Calculated properties

According to optB88-vdW, Cd2SSe (space group P4/mmm) has a mean atomic volume of 22.6 Å^3/atom.
At the PET-OMAD-S (machine-learned potential) level, TiMoRu2 (space group P4/mmm) (+2% strain applied along the [001] axis) shows a mean atomic volume of 14.3 Å^3/atom.
According to MACE-MPA-0 (machine-learned potential), BiO2 (space group P42/mnm) (Imma input geometry) has a formation energy from the elements of -1.16 eV per atom.
At the GGA-PBE level, CuIn3 (space group P4/mmm) (in the AgIn3 lattice) shows an average band velocity magnitude at E_F of 9.042 10⁵ m/s, a Drude plasma energy ħω_p averaged over directions of 7.789 eV, an unscreened plasma energy in the basal plane of 8.080 eV, a c-axis unscreened plasma energy of 7.171 eV, a product of resistivity and electron mean free path, averaged over directions of 9.519 10⁻¹⁶ Ω m² and a basal-plane ρλ of 9.106 10⁻¹⁶ Ω m².
At the r2SCAN+rVV10 level, WV3SeTe7 (space group Pm) shows an a-axis lattice constant of 6.346 Å, a b-axis lattice constant of 3.451 Å, a lattice constant c of 13.26 Å, a crystal density of 7.485 g/cm3, an avg. NN distance r_NN of 2.655 Å and a β angle of the conventional unit cell of 90.08 deg.
According to MACE-MPA-0 (machine-learned potential), Sr2RuSnO6 (space group I4/m) (+1.6% biaxial strain in the (001) plane) has a ΔE vs. the undeformed cell of 4.418 meV atom⁻¹ and a mean in-plane stress σ_∥ (positive = tensile) of 3.249 GPa.
According to GGA-PBEsol, TiNiSi2 (space group P4/mmm) has a mean atomic volume of 12.4 Å^3/atom.
At the r2SCAN+D4 level, a two-dimensional (2D) nanosheet of BePO3 shows a VBM depth below vacuum of 6.92 eV.